TaCs2OBrF4 (No. 107); WC; formation energy: -3.1 eV per atom
CuPtLa2Ge2 (No. 187); DFT (PBEsol); formation energy: -0.9 eV per atom
Na3IF2 (No. 164); PET-MAD-S 1.6 (machine-learned potential); formation energy: -2.3 eV per atom
YPdAgGe2 (I-4m2); PBEsol+SOC (remark: doubtful: it includes the strain energy of another functional's geometry); formation energy: -0.6 eV per atom
BiMn2 (No. 129); DFT (PBEsol) (remark: not the ground state; doubtful: two programs disagree under PBEsol); formation energy: 0.4 eV per atom
ordered Ba0.25Ca0.75Ge2 (No. 155); DFT (PBEsol); formation energy: -0.4 eV per atom
CuInAu2Sb2 (No. 160); DFT (PBEsol); formation energy: 0.0 eV per atom
Hg2Cd3Se3Te2 (No. 8); WC (remark: doubtful: it includes the strain energy of another functional's geometry); formation energy: -0.4 eV per atom
Tl3ClBr2 (No. 164); MS2 (remark: doubtful: it includes the strain energy of another functional's geometry); formation energy: -0.9 eV per atom
Rh4TiAg3 (No. 123); PET-OMAD-S (machine-learned potential); formation energy: 0.0 eV per atom
Pb2SSe (I-42d); DFT-LDA; formation energy: -0.2 eV per atom
Ga4Pt2ZrHf (No. 38); SCAN (remark: doubtful: it includes the strain energy of another functional's geometry); formation energy: -0.9 eV per atom
Sn2ScLiO6 (No. 146); DFT (r2SCAN); formation energy: -2.4 eV per atom
Ca4MgTe3S2 (Imm2); hybrid DFT (HSE06); formation energy: -1.8 eV per atom
Sr2MnO2Cl2 (I4/mmm); DFT (PBEsol); formation energy: -2.3 eV per atom
BSCl (No. 11); rev-vdW-DF2; formation energy: -0.8 eV per atom